Sr4Li4Al3Sn (P3m1, trigonal) was studied in LAK (remark: doubtful: it includes the strain energy of another functional's geometry), where its mixing energy relative to SrLiSn and SrLiAl in the P63/mmc structure equals -3.032 meV/atom.